At the rev-vdW-DF2 level, the bond scission of adsorbed CH$_{3}$C(CH$_{2}$)CH$_{3}$ that gives CH$_{3}$C(CH)CH$_{3}$* and H* on iridium (111) (remark: not checked against measurements) shows an energy of reaction with all species adsorbed separately of -0.24 eV.

At the optB88-vdW//rev-vdW-DF2 level, the surface reaction CH$_{3}$* → CH$_{2}$* + H* on the Si-terminated PtSi(011) surface (axes b < a < c) (remark: not checked against measurements) shows an energy of reaction with all species adsorbed separately of 0.90 eV.